| formula | symmetry | system | theory | remark | result | measured |
|---|---|---|---|---|---|---|
| zirconium platinum nickel silicide ZrPt2NiSi4 | Pm, monoclinic | - | PBEsol | - | lattice parameter along the a axis 5.638 angstrom; b-axis length 3.573 angstrom; c lattice constant 6.042 angstrom; calculated density 8.902 g/cc; ⟨dNN⟩ 2.422 angstrom; conventional unit cell angle β 90.40 degrees | - |
| cubic perovskite KNiF3 | Pm-3m | +1.2% uniaxial strain along [110] | PBE+U | - | net magnetic moment μ 0.00 μ_B/atom | - |
| ZrSiGe | F222, orthorhombic | at the lattice parameters of TiSiGe | r2SCAN | - | near-Fermi-level density of states (DOS, window half-width ≈ 0.2 eV) 0.284 states/eV per atom | - |
| Na6SiWO8 | P2 | -0.5% biaxial strain in the (100) plane | LDA | doubtful | directionally averaged hole effective mass (harmonic mean) 2.796 m0 | - |
| Zr2GeSiO8 | I-4 | +2% biaxial strain in the (100) plane | PBE | - | directionally averaged hole effective mass (harmonic mean) 1.488 m0; strain energy Es 7.774 meV atom⁻¹; mean biaxial stress (tension positive) 6.052 GPa | - |
| strontium silver chromium oxide Sr2AgCrO4 | P4/mmm, tetragonal | - | revPBE | not the ground state | near-Fermi-level density of states (DOS, window half-width ≈ 0.2 eV) 0.239 states/eV per atom; spin polarization P close to the Fermi level 77.03 %; largest on-site spin moment 2.817 Bohr magnetons | - |
| ordered Cs0.5Li0.5Cl0.5Br0.5 | R3m, rhombohedral | P = 1 GPa | PBE | - | ΔV/V0 -5.555 % | - |
| ordered Sn0.125Si0.875 | Amm2, orthorhombic | -2% equibiaxial strain in (001) | CHGNet 0.3.0 (machine-learned potential) | - | strain energy Es 3.211 meV atom⁻¹; mean biaxial stress (tension positive) -1.139 GPa | - |
| orthorhombic MnNiGe | Pnma | +3.6% uniaxial strain along [010] | optB88-vdW | - | computed energy gap 0.00 eV | - |
| BCT-zinc monoxide | - | - | LDA | - | elastic stiffness c33 254.1 GPa; elastic stiffness c44 32.65 GPa; VRH Poisson's ratio 0.391; polycrystalline P-wave velocity 5.831 km s⁻¹; vt (polycrystal) 2.472 km s⁻¹; elastic Debye temperature θD 363.7 K | ZnO (P63mc): longitudinal speed of sound = 6.4 km/s (300 K), transverse speed of sound = 2.73 km/s (303 K); ZnO (wurtzite, P63mc): Poisson's ratio = 0.356 (single crystal, average computed from measured stiffnesses), Debye temperature = 416 K (extrapolated to 0 K) |
| lanthanum cobaltate | Imma, orthorhombic | FM state | PBE | - | lattice parameter along the a axis 5.408 angstrom; b-axis length 7.713 angstrom; c lattice constant 5.501 angstrom; calculated density 7.117 g/cc; ⟨dNN⟩ 2.044 angstrom | LaCoO3 (perovskite, R-3c): density = 7.3 g/cm³ (from unit-cell volume) |
| WReS3Te | P3m1 | - | vdW-DF-C09 | - | near-Fermi-level density of states (DOS, window half-width ≈ 0.2 eV) 0.447 states/eV per atom | - |
| lanthanum yttrium niobium oxide LaYNb2O8 | C2, monoclinic | - | LDA | - | directionally averaged hole effective mass (harmonic mean) 1.819 m0 | - |
| cesium lead tin iodide Cs2PbSnI6 | P4/m, tetragonal | -2.4% equibiaxial strain in (001) | PBEsol | - | lattice parameter along the a axis 8.354 angstrom; c lattice constant 6.392 angstrom; calculated density 5.037 g/cc; ⟨dNN⟩ 3.238 angstrom; minimum first-shell distance around Cs 3.816 angstrom; longest Cs bond length in the first coordination shell 4.177 angstrom | - |
| CuAu-I ordered InGaAs2 | P-4m2 | - | r2SCAN | - | lattice parameter along the a axis 4.153 angstrom; c lattice constant 5.919 angstrom; calculated density 5.438 g/cc; ⟨dNN⟩ 2.518 angstrom | - |
| dicesium telluride | P6_3/mmc, hexagonal | - | PBEsol | - | G_VRH 6.63 GPa; isotropic Young's modulus in the Voigt–Reuss–Hill (VRH) scheme 17.14 GPa; elastic stiffness c11 27.56 GPa; elastic stiffness c12 18.23 GPa; elastic stiffness c13 4.26 GPa | - |
| lead(II) zirconate | P4mm, tetragonal | - | PBE | - | ΔHf -2.43 eV atom⁻¹ | - |
| In2CuGeO6 | P-6m2, hexagonal | P = 16 GPa | MACE-MPA-0 (machine-learned potential) | - | volume per atom 11.1 Å³ per atom | - |
| strontium gallium nitride Sr3GaN3 | P6_3/m, hexagonal | - | PBEsol | - | ΔHf -0.76 eV atom⁻¹ | - |
| zinc bismuth lead oxide ZnBi2PbO6 | R3, rhombohedral | - | PBEsol | without LO-TO splitting | maximum zone-center phonon frequency (no LO-TO splitting) 534 1/cm | - |
| SnZnBeGeP4 | I-4, tetragonal | strained +1.5% in shear between [001] and [110] | HSE06@PBE | - | computed Eg (direct) 1.850 eV | - |
| Fe-Rh-Co compound Fe2RhCo | P4/mmm, tetragonal | strained +2.25% in shear between [100] and [001] | PBEsol | - | net magnetic moment μ 2.14 μ_B/atom | - |
| Sr2ScS3F | I4mm | at 3 GPa | PBE | - | ΔV/V0 -4.909 % | - |
| Li2FeO2 | Immm | - | PBEsol | - | net magnetic moment μ 0.40 μ_B/atom | - |
| HfO2 | P42/nmc | -2% biaxial strain in the (001) plane | PBEsol | - | mean biaxial stress (tension positive) -13.15 GPa | - |
| GeSiO4 | Cmmm | - | PBEsol | - | volume per atom 8.6 Å³ per atom | - |
| silver iron cobalt oxide Ag4FeCo3O8 | R-3m, rhombohedral | - | r2SCAN | - | net magnetic moment μ 0.31 μ_B/atom | - |
| Ga4C | P-43m | at 8 GPa | LDA | - | volume per atom 13.9 Å³ per atom | - |
| scandium indium gallium oxide ScIn2GaO6 | R3, rhombohedral | - | PBE | - | electron band mass 0.27 m0 | - |
| cubic K3Sb | Fm-3m | - | optB88-vdW | without LO-TO splitting | maximum zone-center phonon frequency (no LO-TO splitting) 119 1/cm | - |
| cobalt nickel silicide Co2NiSi6 | Cmcm, orthorhombic | - | r2SCAN | doubtful: it includes the strain energy of another functional's geometry | energy difference ΔE with respect to the I4/mmm ordered configuration -3.538 meV atom⁻¹ | - |
| vanadium(IV) selenide | P-3m1, trigonal | +2.25% equibiaxial strain in (0001) | LDA (VWN) | - | net magnetic moment μ 0.00 μ_B/atom | - |